Computed values

Ag₂Pd₂Al₃ [Imm2] by DFT-PBEsol (remark: doubtful: the cell and its end members may not have kept one structure) => formation energy referenced to the Immm phases of Ag₄Al₃ and Pd₄Al₃ -28.35 meV per atom